Calculated properties

MnGa2O4 (C2/m), (010) surface plane, t_film = 6.0 Å | DFT (PBEsol) (remark: not the ground state) | net magnetic moment μ 0.7 Bohr magnetons per atom
monoclinic wolframite ScNbO4, substitutional Au on the Sc site (Au_Sc), 1 out of 4 | SOGGA | total magnetic moment per cell 1.999 μ_B | largest atomic spin magnetic moment 0.844 μ_B
Sr2AgAl (P21/m), (010) surface plane, t_film = 11.6 Å | HSE06 hybrid DFT | DOS within ~0.2 eV of E_F 0.487 states/eV per atom
Li4Mg4BiAs3 (P-43m) | PBEsol+D3 | volume 20 Å3/atom